Crystal	Space group	Method	Result
monoclinic WNi<sub>5</sub>PtCu<sub>5</sub>	Cm, #8	r²SCAN	Pt–neighbour distance averaged over the 12 closest atoms 2.598 Å; Ni–neighbour distance averaged over the 12 closest atoms 2.544 Å
orthorhombic Ag<sub>3</sub>PtCu<sub>2</sub>Al<sub>10</sub>	Amm2, #38	r²SCAN	Pt–neighbour distance averaged over the 12 closest atoms 2.817 Å